At the r2SCAN+U level, CrAsO4 (Cmmm, #65) shows a largest spin magnetic moment in an atom-centered sphere of 2.35 Bohr magnetons.
At the r2SCAN level, BaRh2Sn (Pmmn, #59) shows a volume per atom of 25 Å3/atom.
According to HSE06, KCuF6 (C2/m, #12) has a calculated bandgap energy of 2.5 eV.
According to r2SCAN, MgAg5Sb (P4/mmm, #123) has a V_zz at the Mg nucleus of -0.25 ×10²¹ V/m², an electric field gradient asymmetry η at the magnesium nucleus of 0.00, an abs(C_Q) for Mg of 1.22 MHz, a highest zero-field quadrupole resonance frequency of the Mg nuclei of 0.366 MHz, a V_zz at the Sb nucleus of 7.69 ×10²¹ V/m² and an electric field gradient asymmetry η at the antimony nucleus of 0.00.
According to r2SCAN shifted to the HSE06 gap, Ca2SiS4 (Ama2, #40) has an absorption threshold for vertical transitions at α = 1 μm⁻¹ of 4.58 eV, a calculated onset–gap separation (E_onset − E_gap) of 0.39 eV, an absorption threshold for vertical transitions at α = 10 μm⁻¹ of 4.95 eV, a direct absorption coefficient at 589 nm of 0.00 per μm and a theoretical maximum power conversion efficiency of a 0.5 μm thick solar cell from direct absorption of 0.0 %.
At the r2SCAN shifted to the HSE06 gap level, Rb2LiRhH6 (P-3m1) shows an absorption threshold for vertical transitions at α = 1 μm⁻¹ of 4.83 eV, a calculated onset–gap separation (E_onset − E_gap) of 0.15 eV, an absorption threshold for vertical transitions at α = 10 μm⁻¹ of 5.43 eV, a direct absorption coefficient at 589 nm of 0.00 per μm and a theoretical maximum power conversion efficiency of a 0.5 μm thick solar cell from direct absorption of 0.0 %.
According to r2SCAN, PrRe4Si2 (Cmmm, #65) has a C_abs/V of a small sphere in water (400–700 nm) of 7.2 μm²/μm³ and a C_abs/V of a small sphere in water (700–1350 nm) of 5.6 μm²/μm³.
At the r2SCAN+rVV10 level, TaOBr3 (C2/m, #12) shows a mean Bader charge on tantalum atoms of 2.60 e, a mean Bader charge on oxygen atoms of -1.18 e and a mean Bader charge on bromine atoms of -0.47 e.